First-principles data

Calculations on TiSi2 in Fddd (C54 structure, axes b < a < c, in compression along [001], other stresses relaxed) with DFT (r2SCAN) (remark: not checked against measurements; in r2SCAN an instability sets in before the peak) yield an ideal compressive strength σc (first local maximum in true stress) of 85.3 GPa, a compressive ε_eng at σ_peak of 16.6 % and an ideal strength normalized by Young's modulus of 0.203.
Calculations on NiSi in Pnma (MnP-type structure, axes b < a < c, in compression along [100], other stresses relaxed) with DFT (r2SCAN) (remark: not checked against measurements; not well converged with the k-mesh, so an early peak may not be real) yield an ideal compressive strength σc (first local maximum in true stress) of 32.5 GPa, a compressive ε_eng at σ_peak of 12.5 % and an ideal strength normalized by Young's modulus of 0.178.
Calculations on GaAs in F-43m (in compression along [100], other stresses relaxed) with RPBE (remark: not checked against measurements) yield an ideal compressive strength σc (first local maximum in true stress) of 8.10 GPa and a compressive ε_eng at σ_peak of 20 %.
Calculations on hexagonal AlN in P63mc, hexagonal (WZ, [0001] compression, other σij = 0) with HSE06 on r²SCAN geometries (remark: not checked against measurements) yield a theoretical compressive strength estimated at the r2SCAN peak-stress strain of 18.1 GPa.
With DFT-PBEsol, we obtain for rhombohedral NbLiO3 in R3c, rhombohedral (LiNbO3-type crystal, [2-1-10] compressive loading, cell otherwise free to relax) (remark: not checked against measurements) an ideal compressive strength σc (first local maximum in true stress) of 19.9 GPa and a compressive ε_eng at σ_peak of 14 %.
Calculations on rhombohedral Al2O3 in R-3c, rhombohedral (corundum-type, under uniaxial compressive stress along [2-1-10]) with DFT (r2SCAN) (remark: not checked against measurements) yield an ideal compressive strength σc (first local maximum in true stress) of 45.2 GPa, a compressive ε_eng at σ_peak of 12 % and an ideal strength normalized by Young's modulus of 0.104.
With DFT-PBEsol, we obtain for cubic Ir in Fm-3m, cubic (compressive loading in the [100] direction, uniaxial stress state) (remark: not checked against measurements; in r2SCAN an instability sets in before the peak) an ideal compressive strength σc (first local maximum in true stress) of 57.7 GPa and a compressive ε_eng at σ_peak of 14 %.
Calculations on cubic InP in F-43m, cubic (compressive loading in the [110] direction, uniaxial stress state) with RPBE (remark: not checked against measurements; in r2SCAN an instability sets in before the peak) yield an ideal compressive strength σc (first local maximum in true stress) of 19.3 GPa and a compressive ε_eng at σ_peak of 18.8 %.